First-principles data

crystal, space group, system, theory, result
trigonal strontium bismuth oxide (SrBi2O6), "P-31m, no. 162", "Co-for-Bi substitution, 1 in 6", HSE06, cell length a 5.429 Å; lattice parameter c 5.387 Å; mean dopant–neighbour distance over the 6 closest atoms 1.843 Å; change in average atomic volume -4.118 %
HfZr2S3Te3, P1, "Cl substituting for S (next to 2 Hf and 1 Zr), 1 in 12", rVV10, cell length a 3.825 Å; lattice parameter b 6.548 Å; lattice parameter c 10.12 Å; mean dopant–neighbour distance over the 3 closest atoms 2.741 Å; change in average atomic volume 0.257 %
cubic IrPd7 intermetallic, "Fm-3m, no. 225", -, r2SCAN, cell length a 7.788 Å
tetragonal In4Sn intermetallic, "P4/nbm, no. 125", -, r2SCAN, cell length a 6.505 Å; lattice parameter c 6.588 Å; density 6.886 g/cm^3; average nearest-neighbor distance 3.078 Å; smallest interatomic separation 3.074 Å
2H-molybdenum(IV) selenide, "P63/mmc, no. 194", "La-for-Mo substitution, 25% La", r²SCAN+D3(BJ), cell length a 3.412 Å; lattice parameter c 13.27 Å; mean dopant–neighbour distance over the 6 closest atoms 2.921 Å; change in average atomic volume 8.971 %
monoclinic Pb3 Se2 Sn3 Te4, "Cm, no. 8", -, r2SCAN, cell length a 15.17 Å; lattice parameter b 4.472 Å; lattice parameter c 12.97 Å
cubic sodium lithium rhodium hydride (Na2LiRhH6), "Fm-3m, no. 225", "Pb-for-Li substitution, 1 in 4", PBEsol, cell length a 7.365 Å; mean dopant–neighbour distance over the 6 closest atoms 2.117 Å; change in average atomic volume 7.729 %
La2Zn3Ga4Sn, C222, "Li substituting for Ga (site 2 of 3), 1 in 12", r2SCAN, cell length a 6.200 Å; lattice parameter b 6.202 Å; lattice parameter c 10.71 Å; mean dopant–neighbour distance over the 4 closest atoms 2.570 Å; change in average atomic volume -0.075 %
orthorhombic calcium tungsten boride (CaW2B6), "Immm, no. 71", "C-for-B substitution (8-fold site), 1 in 18", r2SCAN, cell length a 3.084 Å; lattice parameter b 7.121 Å; lattice parameter c 8.454 Å; mean dopant–neighbour distance over the 2 closest atoms 1.595 Å; change in average atomic volume -0.753 %
orthorhombic molybdenum aluminum boride (MoAlB4), "Immm, no. 71", "S-for-B substitution, 1 in 16", r2SCAN, cell length a 2.981 Å; lattice parameter b 5.229 Å; lattice parameter c 7.215 Å; mean dopant–neighbour distance over the 3 closest atoms 1.928 Å; change in average atomic volume 8.959 %
Nb2CuAl3, P63/mmc, "Pd substituting for Cu, 16.7% Pd", r2SCAN, cell length a 5.141 Å; lattice parameter c 7.960 Å; mean dopant–neighbour distance over the 6 closest atoms 2.514 Å; change in average atomic volume 0.615 %
monoclinic Ge5 Si1, "C2, no. 5", "Ga-for-Ge substitution (site 4 of 6), 1 in 40", r2SCAN, cell length a 8.354 Å; lattice parameter b 8.355 Å; lattice parameter c 7.024 Å; mean dopant–neighbour distance over the 4 closest atoms 2.487 Å; change in average atomic volume 0.043 %